1. GeSi2 (space group Cm), uniaxial [001] strain of +1.5%, laterally clamped: PET-OMat-S (machine-learned potential) E(ε) − E(0) 2.105 meV/atom, axial stress under uniaxial loading (tensile positive) 2.103 GPa
2. alpha-tungsten semicarbide (space group P-3m1), +0.8% equibiaxial strain in (0001): MACE-MPA-0 (machine-learned potential) E(ε) − E(0) 2.052 meV/atom, mean in-plane stress σ_∥ (positive = tensile) 3.264 GPa
3. α-Si3N4 (space group P31c), -2.4% uniaxial strain along [11-20], other dimensions held: PET-OMat-S (machine-learned potential) E(ε) − E(0) 7.777 meV/atom, axial stress under uniaxial loading (tensile positive) -9.856 GPa
4. Th2N2BrCl (space group P2_1/m), +1.5% equibiaxial strain in (001): MACE-MPA-0 (machine-learned potential) E(ε) − E(0) 3.706 meV/atom, mean in-plane stress σ_∥ (positive = tensile) 1.835 GPa
5. ScInN2 (space group P4/mmm), uniaxial [110] strain of -3%, laterally clamped: PBEsol E(ε) − E(0) 13.00 meV/atom, axial stress under uniaxial loading (tensile positive) -12.25 GPa
6. Cd7S3Se2Te2 (space group Imm2), (010) plane strained biaxially by +1%, remaining dimensions unchanged: SevenNet-l3i5 (machine-learned potential) E(ε) − E(0) 1.805 meV/atom, mean in-plane stress σ_∥ (positive = tensile) 0.948 GPa
7. half-Heusler TiPtGe (space group F-43m), (111) plane strained biaxially by +1%, remaining dimensions unchanged: PBE E(ε) − E(0) 3.910 meV/atom, mean in-plane stress σ_∥ (positive = tensile) 3.393 GPa
8. InGaN2 (space group P3m1), -1% uniaxial strain along [11-20]: SevenNet-l3i5 (machine-learned potential) E(ε) − E(0) 0.745 meV/atom, axial stress under uniaxial loading (tensile positive) -1.738 GPa
9. vanadium dioxide(R), uniaxial [001] strain of -1.5%, laterally clamped: PET-OMat-S (machine-learned potential) (remark: doubtful: it relaxed to a cell whose proportions differ from the given one's by over 8%) E(ε) − E(0) 2.700 meV/atom, axial stress under uniaxial loading (tensile positive) -5.489 GPa
10. WMo3SeTe7 (space group Pm), +2.4% biaxial strain in the (001) plane, other dimensions held: r²SCAN+D3(BJ) (remark: doubtful) E(ε) − E(0) 14.96 meV/atom
11. MnFe2Ni3 (space group P2/m), (001) plane strained biaxially by -2.25%, remaining dimensions unchanged: SevenNet-l3i5 (machine-learned potential) E(ε) − E(0) 18.94 meV/atom, mean in-plane stress σ_∥ (positive = tensile) -12.24 GPa
12. Zr2N2O (space group P2_1/m), +3% equibiaxial strain in (001): PBE E(ε) − E(0) 27.19 meV/atom, mean in-plane stress σ_∥ (positive = tensile) 10.85 GPa